Computed values

| crystal | symmetry | case | method | remark | result |
|---|---|---|---|---|---|
| monoclinic HfO2 | P21/c, #14 | aluminum replacing hafnium (AlHf), charge 0, spin 1/2, about C1 symmetry, nucleus: O with 1 Al at 2.10 Å and 2 Hf at 2.29 Å, with the most spin | HSE06 | a lower, rearranged state exists | isotropic part of the ¹⁷O hyperfine tensor -50.0 MHz; anisotropic ¹⁷O hyperfine coupling constant b (A∥ = a + 2b) -128 MHz; ¹⁷O C_Q -14.4 MHz; η_EFG 0.25; spin-up minus spin-down electron count in the atom's Voronoi cell 0.876 electrons; spin-up minus spin-down s occupation in the atom's PAW sphere 0.013 electrons |
| α-quartz SiO2 | P3221, #154 | magnesium-vacancy pair (MgSi–VO), charge +1, spin 1/2, about C1 symmetry, nucleus: O with 2 Si at 1.60 to 1.63 Å, 2.51 Å from the atom with the most spin | PBEsol on HSE06 geometries | HSE06, which gave the structure, may spread the hole too far | isotropic part of the ¹⁷O hyperfine tensor -0.85 MHz; anisotropic ¹⁷O hyperfine coupling constant b (A∥ = a + 2b) -11.7 MHz; ¹⁷O C_Q -4.82 MHz; spin-up minus spin-down electron count in the atom's Voronoi cell 0.070 electrons |